According to DFT (PBE), manganese at the silicon position in SiGe [P-6m2] (site fraction 1/18) has a net magnetic moment of the simulation cell (spin only) of 3 μ_B and a largest local magnetic moment (spin contribution) of 3.122 μ_B.

According to DFT (PBEsol), nitrogen at the oxygen position (5-fold site) in double perovskite strontium copper tellurate (doped with 3.33% nitrogen) (remark: doubtful: the moment doesn't fit the electron count, so bands are partly filled on this k-mesh) has a net magnetic moment of the simulation cell (spin only) of 5.77 μ_B and a largest local magnetic moment (spin contribution) of 0.660 μ_B.

According to DFT (PBEsol), tantalum at the hafnium position in HfTiO4 (hafnium titanate) [Pmc2_1] (site fraction 1/4) (remark: doubtful: the moment doesn't fit the electron count, so bands are partly filled on this k-mesh) has a net magnetic moment of the simulation cell (spin only) of 0.777 μ_B and a largest local magnetic moment (spin contribution) of 0.192 μ_B.

At the PBE+D3(BJ) level, Sb substituting for Se in W3MoS7Se [P3m1] (1 in 4) (remark: doubtful: the moment doesn't fit the electron count, so bands are partly filled on this k-mesh) shows a net magnetic moment of the simulation cell (spin only) of 0.625 μ_B and a largest local magnetic moment (spin contribution) of 0.064 μ_B.

At the revTPSS level, a neutral As vacancy (site 3 of 3) in Al2PAs [Cm] (48-atom cell) (remark: doubtful) shows a net magnetic moment of the simulation cell (spin only) of 0.199 μ_B and a largest local magnetic moment (spin contribution) of 0.009 μ_B.

According to DFT-LDA, manganese at the mercury position (next to 1 Se and 3 Te) in Hg2SeTe [P3m1] (site fraction 1/18) (remark: doubtful: the moment doesn't fit the electron count, so bands are partly filled on this k-mesh) has a net magnetic moment of the simulation cell (spin only) of 4.75 μ_B and a largest local magnetic moment (spin contribution) of 4.521 μ_B.

At the DFT (PBEsol) level, vanadium at the titanium position in ilmenite-type zinc metatitanate [R-3] (site fraction 1/8) shows a net magnetic moment of the simulation cell (spin only) of 1 μ_B and a largest local magnetic moment (spin contribution) of 0.681 μ_B.

At the DFT (PBE) level, a neutral calcium monovacancy in Ca2Pt3O8 [R-3m] (26-atom simulation cell) (remark: doubtful: the moment doesn't fit the electron count, so bands are partly filled on this k-mesh) shows a net magnetic moment of the simulation cell (spin only) of 0.966 μ_B and a largest local magnetic moment (spin contribution) of 0.133 μ_B.

According to PBE0, aluminum at the silicon position in beta-silicon nitride [P6_3/m] (site fraction 1/12) (remark: doubtful) has a net magnetic moment of the simulation cell (spin only) of 0.500 μ_B and a largest local magnetic moment (spin contribution) of 0.232 μ_B.

According to r2SCAN+D4, a neutral thorium monovacancy in zircon-type thorium silicate (36-atom simulation cell) has a net magnetic moment of the simulation cell (spin only) of 4 μ_B and a largest local magnetic moment (spin contribution) of 0.397 μ_B.

According to WC, Ge substituting for Si in Ni2SiO4 [Fd-3m] (1 in 4) has a net magnetic moment of the simulation cell (spin only) of 16 μ_B and a largest local magnetic moment (spin contribution) of 1.556 μ_B.

According to DFT (PBE), a neutral native niobium interstitial in TaNbO5 [P2_1/m] (28-atom simulation cell) (remark: doubtful: the moment doesn't fit the electron count, so bands are partly filled on this k-mesh) has a net magnetic moment of the simulation cell (spin only) of 0.875 μ_B and a largest local magnetic moment (spin contribution) of 0.272 μ_B.